Calculated properties

reaction Co(cyclo[CCHCHCHCH])* → Co* + cyclo[CCHCHCHCH]* on Co/Si-terminated CoSi2(110) by harmonic transition-state theory on optB88-vdW//rev-vdW-DF2 (remark: the same calculation in rev-vdW-DF2 missed its lab check on barriers; the saddle has no imaginary mode on a rigid slab) => lg(k_fwd/s⁻¹) at 200 °C 6.8, lg(k_fwd/s⁻¹) at 300 °C 7.8, lg(k_fwd/s⁻¹) at 400 °C 8.6, lg(k_rev/s⁻¹) at 300 °C, site-normalised, unit coverages 6.1
dmap* + CH3CH2OH* → Hdmap* + CH3CH2O* on Ni(111), Hdmap: 1-dimethylamino-2-propanol, dmap: 1-dimethylamino-2-propoxide by harmonic transition-state theory on rev-vdW-DF2 (remark: this method missed its lab check on barriers; the saddle has no imaginary mode on a rigid slab) => log10 of the forward rate constant in site⁻¹ s⁻¹ at 200 °C and unit coverages 7.9, log10 of the forward rate constant in site⁻¹ s⁻¹ at 300 °C and unit coverages 8.6, log10 of the forward rate constant in site⁻¹ s⁻¹ at 400 °C and unit coverages 9.0, lg(k_rev/s⁻¹) at 300 °C, site-normalised, unit coverages 10.0
diamond cubic Si, sulfur–gold complex (S_Si–Au_Si), charge +1, spin 1, about C3v symmetry, nucleus: Si with 4 Si at 2.35 to 2.36 Å, 5.9 Å from the atom with the most spin, mean of 3 alike by HSE06 (remark: the ground state is unsure; the isotropic part lacks core polarization) => smallest-magnitude principal value of the ²⁹Si hyperfine tensor -4.33 MHz, intermediate-magnitude principal value of the ²⁹Si hyperfine tensor -4.46 MHz, ²⁹Si principal hyperfine coupling constant of largest magnitude -8.53 MHz
gas-phase reaction SiCl3OH + H2O → SiCl2(OH)2 + HCl by PW6B95-D3(BJ)//ωB97X-D3(BJ) => molar reaction enthalpy ΔrH at T = 298 K -20.2 kJ mol⁻¹
hafnon (HfO4Si), copper substitutional on hafnium (Cu_Hf), N↑ − N↓ equivalent to 2 μB at q = -1 and 1 μB at q = -2 by HSE06 (remark: such values missed their lab check) => Franck–Condon energy EFC in final charge state -1, from the ground-state geometry of initial charge state -2 1.15 eV, Huang–Rhys S of the final charge state -1 after a vertical transition at the geometry of charge state -2 28, effective phonon energy ħΩ in charge state -1, along the -1/-2 configuration coordinate 35 meV, Franck–Condon energy EFC in final charge state -2, from the ground-state geometry of initial charge state -1 1.15 eV, Huang–Rhys S of the final charge state -2 after a vertical transition at the geometry of charge state -1 45, effective phonon energy ħΩ in charge state -2, along the -1/-2 configuration coordinate 20 meV
monoclinic Ga2O3, hydrogen–zirconium complex (H_i–Zr_Ga), charge state 0, at the Ga site coordinated by 6 O at 1.94–2.07 Å by r²SCAN (remark: such values missed their lab check) => initial-state EB(defective) − EB(pristine) for O 1s, averaged over 2 atoms 1.8 Å from the defect center -0.12 eV, initial-state ΔEB(O 1s), defective minus perfect crystal, for a single atom 2.5 Å from the defect centre (lower signed value of 2 site types there) 0.12 eV, O 1s BE shift vs. defect-free bulk in the initial-state approximation (single atom 2.5 Å from the defect centre, higher-valued of 2 environments at this distance) 0.31 eV, initial-state shift in O 1s core-electron binding energy (ΔCEBE) from its perfect-crystal value, for a single atom 2.6 Å from the defect center -0.28 eV, initial-state shift in O 1s core-electron binding energy (ΔCEBE) from its perfect-crystal value, for a single atom 2.8 Å from the defect center -0.06 eV, initial-state EB(defective) − EB(pristine) for O 1s, averaged over 2 atoms 3.1 Å from the defect center -0.04 eV
H-covered Ru(0001) (θ = 1 ML, fcc sites), C atom (in C16H40N4Ta, which has no bond to the surface; bonded to 3 H and C; one of 9 alike) of reacted Ta(NtBu)(NEt2)3 (turned into C16H40N4Ta (with H from the slab, with no bond to the surface)), surface coverage 0.63 nm⁻² by PBEsol ΔSCF on r2SCAN+rVV10 geometries (remark: not checked against measurements; other products may be lower; the hole is probably overscreened in this small cell) => core-level C 1s binding-energy shift (relative to C bonded to 3 H and C in gaseous Ta(NtBu)(NEt2)3, a mean over 9 such atoms, after adding the adsorbate-free surface's work function) 0.45 eV
a free-standing (001) film of 6 cation layers cut from polar orthorhombic (Pca21) ZrO2, polar axis c, with 1 × (O replaced by N on the positive face and H⁺ added on the negative face) per 27 Å² cell by PBEsol on r2SCAN+rVV10 geometries (remark: not checked against measurements; rough, as the bare film leaves this phase) => surface charge-pair formation energy E_f with respect to the clean film (per pair, NH3 in, H2O out, favorable if negative) 2.463 eV